When FeB-type HfSi [Pnma] is calculated with r²SCAN, the magnetic moment is 0.00 μB per atom.
We ran r2SCAN, intrinsic part, bands filled at 300 K on SSbSc2 [Pnma] and found that its r2SCAN spin Hall conductivity with spin polarization parallel to the spin current is 50 ħ/e S/cm and its spin-Hall conductivity (SHC) at the r²SCAN level is -108 ħ/e S/cm.